Calculated properties

With DFT-PBEsol, we obtain for V<sub>Cu</sub><sup>0</sup> in Sc-Cu-Ga compound Sc<sub>2</sub>CuGa<sub>2</sub> (space group C2/m, #12) (30-site supercell) a density of states within about 0.4 eV of the Fermi energy of 0.760 states/eV per atom.
With DFT-r2SCAN, we obtain for V<sub>Y</sub><sup>0</sup> (12-fold site) in Y-Ga-Bi compound Y<sub>6</sub>GaBi<sub>2</sub> (space group P-62m, #189) (27 atoms per supercell, pure elements as reference) a defect formation energy of 1.63 eV.
With DFT-HSE06, we obtain for I substituting for Se (site 2 of 4) in Ta2WSe4Te2 (space group P3m1) (1 in 16) (remark: doubtful: the cells may differ in a second way, such as a distortion that only some of them made, so their differences needn't come from the stated change) a density of states within about 0.4 eV of the Fermi energy of 0.308 states/eV per atom.
Calculations on a (1 0 0) slab of silver gold vanadium sulfide Ag<sub>2</sub>AuVS<sub>4</sub> (space group I-42m, #121) (13.8 Å thick film) with MACE-MPA-0 (machine-learned potential) yield a surface energy γ of 0.12 J/m^2.
With DFT-PBEsol, we obtain for a neutral Ag vacancy (site 2 of 2) in Mg5LaAg4 (space group P4/mmm) (40-atom cell) a density of states within about 0.4 eV of the Fermi energy of 0.464 states/eV per atom.
Calculations on the (100) surface of KSrBr3 (space group Cmcm) (8.8 Å film) with DFT-r2SCAN yield a surface energy γ of 0.34 J/m^2.
With DFT-HSE06, we obtain for Sb substituting for Ag in Ag2HgSnSe4 (space group Pmn21) (1 in 8) a computed largest gap near E<sub>F</sub> of 0.804 eV and a computed occupied-unoccupied gap of 0.804 eV.
Calculations on AlBAs<sub>2</sub> (11-20) (space group R3m, #160) (3.7 Å thick film) with TASK yield an ionization potential (IP) of 5.55 eV.
Calculations on Se<sub>S</sub> in scandium indium sulfide Sc<sub>4</sub>InS<sub>2</sub> (space group P2<sub>1</sub>/m, #11) (on 1 of 8 sublattice sites) with PET-OMat-S (machine-learned potential) yield an energy of substitution of 0.77 eV.
Calculations on a (001) film of Au-Sn-Bi compound Au<sub>2</sub>SnBi (film thickness ca. 8 Å, Miller–Bravais indices {10-10} in the underlying hexagonal lattice) with DFT-PBEsol yield an electron work function of 4.37 eV.
Calculations on Zr3NbS8 (space group R-3m) with DFT-r2SCAN yield a density of states within about 0.4 eV of the Fermi energy of 0.333 states/eV per atom.
With DFT-PBEsol, we obtain for a neutral Al vacancy (4-fold site) in ZnAl5S8 (space group I-4m2) (28-atom cell) a density of states within about 0.4 eV of the Fermi energy of 0.237 states/eV per atom.
Calculations on the potassium gold carbide KAuC<sub>2</sub> (space group P4/mmm, #123) with TPSS yield a computed direct band gap of 2.258 eV.
Calculations on Cd<sub>In</sub> in mercury indium chloride HgInCl (space group I4/mmm, #139) (on 1 of 10 sublattice sites) with MACE-MPA-0 (machine-learned potential) (remark: doubtful: it includes the strain energy of another functional's geometry) yield an energy of substitution of 0.57 eV.
Calculations on InGaP2 (space group Cmmm) with DFT-PBEsol yield a Hill-averaged shear modulus G<sub>H</sub> of 29.77 GPa, a Young's modulus (Voigt–Reuss–Hill average) of 78.00 GPa, a Poisson's ratio from the Hill-averaged bulk and shear moduli of 0.310, a Vickers hardness H<sub>V</sub> from an empirical formula of 4.495 GPa, a v<sub>L</sub> (polycrystal) of 5.018 km s⁻¹ and a transverse sound velocity v<sub>t</sub> of the polycrystalline aggregate of 2.633 km s⁻¹.
With DFT-PBEsol, we obtain for In substituting for Zn (site 2 of 4) in Mg2Zn4S5Se (space group Cm) (1 in 12) (remark: doubtful: two programs disagree under PBEsol) a net spin magnetization integrated over the cell of 0.243 Bohr magnetons.